Q: What does HSE06 give for PbCaS₂ in R3̄m, rhombohedral?
A: The calculated band-gap energy is 2.4 eV.

Q: What does HSEsol+SOC give for Mo₄Ni₃ in P6/mmm, hexagonal?
A: The calculated band-gap energy is 0.0 eV.

Task: estimate the HSE06 result for Hf2Nb2NiPd in P4mm.
Answer: calculated band-gap energy 0.0 eV

Task: estimate the PBEsol+DMFT result for Mn₃Co₄Si in I4/mmm, tetragonal.
Answer: calculated band-gap energy 0.0 eV

Task: estimate the HSE06 result for Ge₃C in R3̄m, rhombohedral ((0001) plane strained biaxially by +1.6%).
Answer: calculated band-gap energy 0.0 eV

As measured, InGaO3 (β-Ga2O3 type, C2/m) has a band gap of 3.3 eV (approximate).
Task: estimate the PBEsol result for hexagonal InGaO₃ in P6₃/mmc, hexagonal.
Answer: calculated band-gap energy 1.5 eV

Task: estimate the r²SCAN result for BaPdPt₂O₆ in Cmmm, orthorhombic.
Answer: calculated band-gap energy 0.0 eV

Task: estimate the vdW-DF-cx result for CGeSi in C2/m, monoclinic.
Answer: calculated band-gap energy 0.0 eV

Q: What does DD-r2SCANH give for Ca₃S₂Te in P3̄m1, trigonal (-2.25% biaxial (0001) strain at constant perpendicular cell length)?
A: The calculated band-gap energy is 2.3 eV.

Task: estimate the AM05 result for LuWO4 in P2/c (at 5 GPa).
Answer: calculated band-gap energy 0.0 eV

Task: estimate the HSE06 result for HfTi₂N₂ in Immm, orthorhombic (at a pressure of 2.5 GPa).
Answer: calculated band-gap energy 0.0 eV

Q: What does SCAN0 give for In3GaAl2Sb6 in P3m1?
A: The calculated band-gap energy is 1.1 eV.

Task: estimate the HSE06 result for Sr2CaSe3 in P-3m1.
Answer: calculated band-gap energy 3.1 eV

Q: What does HSE06 give for GaAlB₂N₄ in Amm2, orthorhombic ((001) plane strained biaxially by -1.5%)?
A: The calculated band-gap energy is 4.3 eV.

Q: What does HSE06 give for HfNH in F4̄3m, cubic?
A: The calculated band-gap energy is 3.0 eV.

Task: estimate the HSE06 result for MgIn₂HfO₆ in R3, rhombohedral (uniaxial strain ε = -4.5% along [112̄0]).
Answer: calculated band-gap energy 4.2 eV